Calculated properties

Compound  Symmetry  System  Theory  Remark  Result
ZrNBr  R-3m  -  r²SCAN+rVV10  -  exfoliation energy (E_exf) 16.5 meV Å⁻²; energy of exfoliation 31 meV atom⁻¹; ionization potential of the 2D sheet 6.59 eV; 1L electron affinity 4.65 eV
tetragonal MnCoGa2 intermetallic  #123  (102) slab, terminated by Ga over MnCo  r2SCAN  -  surface formation energy 1.30 J/m2
tetragonal cadmium germanium nitride (CdGeN2)  #122  V_Ge defect  HSE06  further charges may be stable  ε(2+/4+) − Ev 0.60 eV; Ec − ε(2+/4+) 1.43 eV; ε(+/2+) − Ev 1.47 eV; Ec − ε(+/2+) 0.55 eV; ε(0/+) − Ev 1.92 eV; Ec − ε(0/+) 0.10 eV
Cd0.75Sn0.25S  #186  random alloy  HSE06  The cell didn't keep the structure that is given, since its atoms moved up to 2.0 Å from their sites and it was strained by 5%, so its values are those of a distorted form  calculated band gap 1.66 eV